At the HISS level, near-interfacial V_O defect with one H atom added, a-Al2O3 on a-InGaZn4O7 (at a depth of 0.1 Å in amorphous Al2O3 from interface 1) (remark: one site in one model; a nearby site is lower; a lower state of another sort isn't counted; a lower structure may be missing; the passivant doesn't stay bonded at the defect; includes a wider rearrangement of the stack; not checked against measurements) shows a ΔE_pass relative to H2 molecules, E_F at mid-gap of a-InGaZn4O7 (negative = exothermic) of -1.03 eV.